First-principles data

compound  space group  case  functional  remark  result
the aqueous oxidation of the Si-Si bond of Si(SiH3)(OH)2-SiH3 (a cluster model of silicon) by HO2⁻  -  no further explicit waters, etchant at 1 mol/L, multistep oxidation  DLPNO-CCSD(T)/CBS//B3LYP-D4 plus ωB97M-V/SMD solvation  this method missed its lab check; the change with temperature is unreliable; with so few waters the barrier may be far off  base-10 logarithm of the per-bond Eyring rate in s⁻¹ at 80 °C and an etchant concentration of 1 mol L⁻¹ 8.2
a-InGaZnO (In:Ga:Zn = 3:2:1)  -  In atom (bonded to 5 O; 3.17 Å from the defect) at interstitial H (charge -1; as a hydroxyl; nearest metals Ga at 2.4 Å, In at 2.8 Å, In at 3.0 Å, In at 3.2 Å and Ga at 3.2 Å)  DFT (r2SCAN)  not checked against measurements; a learned potential made the glass; it may ionize in a larger cell; metals trap two of the electrons, and in HSE06 such forms are almost never as stable as charge +1; includes a lasting rearrangement of the glass; without the cell's charged background, about 0.2 eV higher per unit of positive charge; with the core hole its sign may differ  initial-state ΔBE(In 1s) vs. the In mean in the defect-free film 0.18 eV; ΔEB(In 1s, initial state) with respect to the same site in the defect-free cell 0.17 eV
a-InGaZnO (In:Ga:Zn = 2:3:1)  -  O atom (bonded to 1 In and 2 Ga at 1.84 to 2.09 Å), defect-free, melt-quenched sample 8  DFT (r2SCAN)  such values missed their lab check; a learned potential made the glass  ¹⁷O QCC (C_Q) 5.33 MHz; asymmetry parameter of the nuclear quadrupole interaction 0.16
reaction Ru(Me-amd)2(CO)2* → Ru(CH3NC(CH3)NCH2)(Me-amd)(CO)2* + H* on Ru(10-15) precovered with 5.9 CH3 per nm²  -  1.69 nm² cell, Me-amd: N,N'-dimethylacetamidinate  harmonic transition-state theory on RPBE//rev-vdW-DF2  the layer rearranges into a higher form than its reference, and a lower one may exist; the search may have missed a lower arrangement of the layer; may be too fast, as any rise to the separated fragments isn't counted  log10 of the reactive sticking coefficient at 300 °C, neglecting site blocking by the layer -51.1
O_i in a-In-Ga-Zn-O (In:Ga:Zn = 1:4:1)  -  -  HISS  a learned potential made the glass; not checked against measurements; it may sooner change its charge at some sites; a lower hop is often missed  standard deviation over sites of the lowest single-hop barrier (charge -2, the spare oxide ion moves on) 0.40 eV
c-In2O3  -  N-on-O substitution complexed with a Mg-on-In substitution, C1-symmetric defect with net charge +1  RPBE at r2SCAN's lattice  -  length of the defect's N-O bond 1.387 Å; interatomic distance d_Mg–O from the defect Mg, averaged over 2 adjacent O atoms 2.022 Å
single interstitial Sb atom in a-Ta4N5  -  inserted into the largest voids, then relaxed, average over sites  PBEsol on r2SCAN geometries  the same calculation in r2SCAN missed its lab check; a learned potential made the glass; single hops understate the barrier to diffusion  smallest single-jump activation barrier 2.58 eV
elementary step SiCl4* → SiCl3* + Cl* on tetragonal WSi2(112) (Si termination) with CO pre-adsorbed at 9.6 per nm²  -  in-plane cell area 1.24 nm²  harmonic transition-state theory on RPBE//rev-vdW-DF2  the surface itself rearranges; the layer rearranges into a lower form than its reference; the layer has a lower arrangement that the search missed; the barrier may be too high, as the path starts above the reactants' lowest state; counts from the reactant's rearranged layer; the top may be too high, as its layer is in a higher form than the reactant's; the search may have missed a lower arrangement of the layer; may include a further rebuilding of the surface; the layer is metastable; the barrier may be too low, as DFT didn't follow the whole path; may be too fast, as any rise to the separated fragments isn't counted; the reactant is unbound in this method, so this means little  log10(kf/s⁻¹) at 200 °C -5.3; log10(kf/s⁻¹) at 300 °C -2.1; log10(kf/s⁻¹) at 400 °C 0.2
(-111)-oriented monoclinic ZrO2 after surface hydroxylation (4.5 × 10¹⁴ OH/cm² in bridging sites)  -  C atom (bonded to 3 H and C) of intact adsorbed Si(nPr)(OMe)3, areal coverage of 0.75 per square nanometer  PBEsol ΔSCF on r2SCAN+rVV10 geometries  not checked against measurements; a bond of the surface opens  core-level C 1s binding-energy shift (relative to C bonded to 3 H and C in gaseous Si(nPr)(OMe)3) -0.15 eV
HfSi2  Cmcm  isolated 1.18 nm thick (110) slab, 20 atomic planes, both surfaces truncated at the Si plane 0.38 Å above the next Si plane  DFT (r2SCAN)  not checked against measurements  energy per atom relative to the bulk crystal at 0 K (excess atoms referenced to diamond-structure Si) 0.289 eV/atom; 0 K surface excess energy per nominal area with a diamond-cubic silicon reservoir for off-stoichiometric atoms 1.69 J/m^2
shorted metal-ferroelectric-metal structure of Pca2_1 Hf0.5Zr0.5O2(001) with Ti-terminated TiN(111) as top and bottom electrodes  -  8 cation planes thick, ordered alloy, rock-salt TiN strained to fit the film, single domain, polarization counted from cubic fluorite, with Al in place of all the outermost cations and 1/2 O removed for each outermost cation at its top interface, polarized toward the top interface  TASK on r2SCAN+rVV10 geometries  not checked against measurements; an interface reacted; the reference film became distorted at an interface  ΔΦBn (top interface, vs. stoichiometric interface) 0.15 eV
NiSi(010) (clean surface, Pnma indexing, b = shortest axis)  -  Si atom (bonded to O and 3 C) of intact adsorbed SiMe3(OH), areal coverage of 0.89 per square nanometer  r2SCAN ΔSCF on r2SCAN+rVV10 geometries  its lab check passed, but had no case like this; the thin slab distorts; the surface is metastable, as it has a lower form  initial-state contribution to the Si 2p3/2 core-level shift relative to the substrate peak 0.45 eV
(001) facet of monoclinic HfO2 hydroxylated to 7.6 bridging OH sites per nm²  -  band of the Mo-Cl stretch of Cl bonded to Mo (one mode per cell) at the reacting site after the step O-H* + MoO2Cl2 → O-MoO2Cl* + HCl, in-plane cell area of 1.1 nm²  r2SCAN+rVV10  the product may have lower forms  average length of the bonds undergoing the stretching vibration 2.374 Å; Cartesian IFC between the bonded atoms in the bond direction 7.1 eV/Å²
hydroxylated α-Al2O3(0001), with 15.3 bridging OH per nm²  -  etch step *Al + *OH + HF(g) + HF(g) → *Al-F + HF(g) + H2O(g) (HF turning OH into H2O, with a second HF as the proton's relay), 1.37 nm² cell  r2SCAN+rVV10  not checked against measurements; a better way to the gas may need less; a surface atom is also pulled from its site  desorption energy of the two gaseous products together 2.32 eV
AlP  F-43m  sheared along [1-10] on (111), cell otherwise free to relax  DFT (r2SCAN)  -  minimum phonon frequency over q-points commensurate with a small supercell at a shear strain of 31.5% (excluding acoustic modes at Γ, imaginary given as negative) 3.07 THz
reaction Ir(C2H4)2(Cp)* + H* → Ir(C2H4)2* + CpH* on Ir(211)  -  -  optB88-vdW//rev-vdW-DF2  the same calculation in rev-vdW-DF2 missed its lab check; an adsorbate's ring lies on the surface, and has nearly left its metal; a lower path, on which other bonds change too, may exist; the path's real top is probably higher; only an estimate, as no saddle converged  Ea relative to separately adsorbed reactants 1.72 eV